{"compound": "Co5Cu", "space_group": "P-3m1", "system": "+0.8% biaxial strain in the (0001) plane", "method": "MACE-MPA-0 (machine-learned potential)", "E_strained − E_unstrained [meV per atom]": 1.781, "average of the two in-plane principal stresses (tension taken as positive) [GPa]": 3.153}
{"compound": "Sc2InN3", "space_group": "P-3m1", "system": "+1% (10-10) biaxial strain", "method": "PET-OMAD-S (machine-learned potential)", "E_strained − E_unstrained [meV per atom]": 2.790, "average of the two in-plane principal stresses (tension taken as positive) [GPa]": 3.820}
{"compound": "Au4O3S3", "space_group": "C2", "system": "+2% (001) biaxial strain", "method": "LDA", "E_strained − E_unstrained [meV per atom]": 4.447, "average of the two in-plane principal stresses (tension taken as positive) [GPa]": 2.334}
{"compound": "Sr2InVO6", "space_group": "Fm-3m", "system": "sheared by +1.5% between the [110] and [001] axes", "method": "MACE-MPA-0 (machine-learned potential)", "E_strained − E_unstrained [meV per atom]": 0.549, "shearing stress (τ) [GPa]": 0.899}
{"compound": "Mo2SSe3", "system": "sheet, +1.6% in-plane biaxial strain", "method": "Stillinger-Weber (force field)", "E_strained − E_unstrained [meV per atom]": 6.218, "average in-plane stress σ_2D (+ tensile, − compressive) [N/m]": 1.945}
{"compound": "CoNi2Al3", "space_group": "P4/mmm", "system": "sheared by +6.75% between the [100] and [001] axes", "method": "PET-MAD-S 1.6 (machine-learned potential)", "E_strained − E_unstrained [meV per atom]": 23.15, "shearing stress (τ) [GPa]": 9.500}
{"compound": "Cs2Au2Br5Cl", "space_group": "Fmm2", "system": "-1.5% biaxial strain in the (001) plane", "method": "PBE", "E_strained − E_unstrained [meV per atom]": 1.321, "average of the two in-plane principal stresses (tension taken as positive) [GPa]": -0.363}
{"compound": "Mg2SnGeO6", "space_group": "Cm", "system": "-0.8% (100) biaxial strain", "method": "PBEsol", "E_strained − E_unstrained [meV per atom]": 1.075, "average of the two in-plane principal stresses (tension taken as positive) [GPa]": -1.581}
{"compound": "InGaSb2", "space_group": "P3m1", "system": "-1% biaxial strain in the (0001) plane", "method": "SevenNet-0 (machine-learned potential)", "E_strained − E_unstrained [meV per atom]": 1.163, "average of the two in-plane principal stresses (tension taken as positive) [GPa]": -0.556}
{"compound": "MgSn2O3", "space_group": "P21/m", "system": "+1.2% uniaxial strain along [010]", "method": "PBE+D3(BJ)", "E_strained − E_unstrained [meV per atom]": 0.345, "applied uniaxial stress (σ > 0 for tension) [GPa]": 0.589}
{"compound": "Ba2LaAg5S6", "space_group": "C2/m", "system": "+2.4% biaxial strain parallel to (001), zero out-of-plane strain", "method": "CHGNet 0.3.0 (machine-learned potential)", "E_strained − E_unstrained [meV per atom]": 6.936, "average of the two in-plane principal stresses (tension taken as positive) [GPa]": 1.791}
{"compound": "In6P5Sb", "space_group": "Cm", "system": "uniaxial [100] strain of -0.5%", "method": "PBEsol", "E_strained − E_unstrained [meV per atom]": 0.118, "applied uniaxial stress (σ > 0 for tension) [GPa]": -0.280}
{"compound": "NiAl3", "space_group": "R-3m", "system": "+1.5% (0001) biaxial strain", "method": "CHGNet 0.3.0 (machine-learned potential)", "E_strained − E_unstrained [meV per atom]": 2.208, "average of the two in-plane principal stresses (tension taken as positive) [GPa]": 1.612}
{"compound": "trigonal Te", "space_group": "P3121", "system": "+1% biaxial strain in the (0001) plane", "method": "PBE+D4", "E_strained − E_unstrained [meV per atom]": 0.856, "average of the two in-plane principal stresses (tension taken as positive) [GPa]": 0.415}
{"compound": "β-pyrochlore CsW2O6", "system": "+1% (001) biaxial strain", "method": "PBEsol", "E_strained − E_unstrained [meV per atom]": 2.181, "average of the two in-plane principal stresses (tension taken as positive) [GPa]": 2.419}
{"compound": "SiO2", "space_group": "P6222", "system": "uniaxial [1-100] strain of -2.4%", "method": "SevenNet-0 (machine-learned potential)", "E_strained − E_unstrained [meV per atom]": 3.072, "applied uniaxial stress (σ > 0 for tension) [GPa]": -2.869}
{"compound": "Li2TaNbO6", "space_group": "R3", "system": "+4.5% [1-100] uniaxial strain, lateral dimensions fixed", "method": "PBEsol", "E_strained − E_unstrained [meV per atom]": 12.05, "applied uniaxial stress (σ > 0 for tension) [GPa]": 8.188}
{"compound": "Ba3ZrTi2O9", "space_group": "Pmm2", "system": "uniaxial [010] strain of -2.4%", "method": "PET-OMat-S (machine-learned potential)", "E_strained − E_unstrained [meV per atom]": 5.500, "applied uniaxial stress (σ > 0 for tension) [GPa]": -5.099}
{"compound": "Al", "space_group": "Fm-3m", "system": "-3.6% biaxial strain in the (110) plane", "method": "MEAM (force field)", "E_strained − E_unstrained [meV per atom]": 16.47, "average of the two in-plane principal stresses (tension taken as positive) [GPa]": -4.373}
{"compound": "WSSe", "system": "sheet, uniaxial strain of +3% in the sheet plane, transverse to the shortest primitive vector", "method": "Stillinger-Weber (force field)", "E_strained − E_unstrained [meV per atom]": 10.02, "2D uniaxial stress σ (positive in tension) [N/m]": 3.554}
{"compound": "SnGeC14", "space_group": "P-4m2", "system": "+1% (001) biaxial strain", "method": "MACE-MPA-0 (machine-learned potential)", "E_strained − E_unstrained [meV per atom]": 1.978, "average of the two in-plane principal stresses (tension taken as positive) [GPa]": 4.228}
{"compound": "InGaN2", "space_group": "P3m1", "system": "+1.5% (0001) biaxial strain", "method": "LDA", "E_strained − E_unstrained [meV per atom]": 5.435, "average of the two in-plane principal stresses (tension taken as positive) [GPa]": 4.530}
{"compound": "ZrSn3S6Te2", "space_group": "Cm", "system": "+2.4% (001) biaxial strain", "method": "PET-OMAD-S (machine-learned potential)", "E_strained − E_unstrained [meV per atom]": 5.102, "average of the two in-plane principal stresses (tension taken as positive) [GPa]": 1.275}
{"compound": "GeSi2", "space_group": "P-3m1", "system": "-3.6% biaxial strain in the (0001) plane", "method": "PET-MAD-S 1.6 (machine-learned potential)", "E_strained − E_unstrained [meV per atom]": 34.29, "average of the two in-plane principal stresses (tension taken as positive) [GPa]": -7.714}